Q: What does rev-vdW-DF2 give for a sheet of SbSe [C2/m] (3-layer)?
A: The work function is 5.1 eV.

Q: What does SevenNet-l3i5 (machine-learned potential) give for V substituting for Al in B20 PtAl [P213] (1 in 32)?
A: The substitution energy is 1.5 eV.

Q: What does PET-OMat-S (machine-learned potential) give for Co5Pd [P-3m1]?
A: The energy of formation is 0.1 eV per atom.

Q: What does SevenNet-0 (machine-learned potential) give for ScPt2Si [Cmcm]?
A: The energy of formation is -1.2 eV per atom.

Q: What does DFT-PBEsol give for the V4Fe5Al (110) surface [P4/mmm] (6.0 Å thick)?
A: The net moment is 0.0 μB per atom.

Q: What does DFT (r2SCAN) give for the SrRuPF (100) surface [P4/nmm] (4.0 Å thick)?
A: The mean distance to the nearest neighbour is 2.318 Å, the distance between the film's outermost nuclei is 2.324 Å and the shortest distance between two atoms is 2.247 Å.

Q: What does SCAN+rVV10 give for Mo substituting for Ag in AgC2N3 [Pnma] (1 in 8) (remark: doubtful: it includes the strain energy of another functional's geometry)?
A: The substitution energy is 2.1 eV.

Task: estimate the DFT-PBEsol result for neutral V_Te (next to 2 Sn and 1 Zr) in ZrSnTe4 [Imma] (24-atom simulation cell).
Answer: density of states within about 0.4 eV of the Fermi level 0.434 states/eV per atom

Task: estimate the DFT-PBEsol result for the La4As2TeS (110) surface [Imma] (9.2 Å thick).
Answer: work function 3.0 eV

Task: estimate the DFT (r2SCAN) result for a neutral Se vacancy (site 2 of 2) in Sc2Se3 [C2/c] (30-atom cell, Se-rich).
Answer: defect formation energy 4.0 eV

Q: What does DFT (r2SCAN) give for the Sc4ZrRu5 (110) surface [P4/mmm] (9.0 Å thick)?
A: The computed band gap is 0.0 eV.

Task: estimate the DFT (r2SCAN) result for Y4Ni4Ga [C2/m].
Answer: computed band gap 0.0 eV

Task: estimate the PBEsol+D3(BJ) result for the (0001) surface of Bi2S3 [R-3c] (12.4 Å film) (remark: doubtful: it includes the strain energy of another functional's geometry).
Answer: surface energy 0.6 J/m²

Q: What does DFT (r2SCAN) give for LaRh3In4 [Im-3m] (remark: doubtful: the cell and its end members may not have kept one structure)?
A: The energy of mixing from RhIn and LaIn in the Pm-3m structure is 563.9 meV/atom.

Task: estimate the hybrid DFT (HSE06) result for Sb_Se in HfSeH2 [R3m] (1/16 substitution) (remark: doubtful).
Answer: net spin moment of the cell 0.250 μB and largest spin moment on one atom 0.077 μB

Q: What does DFT-PBEsol give for CsRbS2 [Imm2]?
A: The shear modulus (Hill average) is 4.66 GPa, the Young's modulus (Hill average) is 12.63 GPa and the Poisson's ratio (Hill average) is 0.356.

Task: estimate the hybrid DFT (HSE06) result for the (001) surface of YWN3 [Cmcm] (6.0 Å film).
Answer: ionization potential 6.9 eV

Task: estimate the hybrid DFT (HSE06) result for the TiNbSi (10-10) surface [P-62m] (17.6 Å thick).
Answer: density of states within about 0.2 eV of the Fermi level 0.381 states/eV per atom

Task: estimate the hybrid DFT (HSE06) result for L12 AuCu3 [Pm-3m].
Answer: density of states within about 0.4 eV of the Fermi level 0.231 states/eV per atom

Q: What does DFT (r2SCAN) give for neutral V_Ir (site 3 of 3) in La4Ir3Cu [Pmm2] (32-atom simulation cell)?
A: The largest shift of a host atom is 0.170 Å.

Task: estimate the HSE12s result for Ta2V3W [R-3m].
Answer: computed band gap 0.0 eV

Task: estimate the HISS result for Zn substituting for Sn in Ti3Sn [Pm-3m] (1 in 8).
Answer: density of states within about 0.4 eV of the Fermi level 0.799 states/eV per atom

Task: estimate the DFT (LDA) result for Rb9BaCu2Sb4 [P1] (middle pair) (remark: doubtful).
Answer: net spin moment of the cell 0.000 μB

Task: estimate the vdW-DF3-opt2 result for the MgAg2Zn (110) surface [Fm-3m] (4.5 Å thick).
Answer: work function 4.2 eV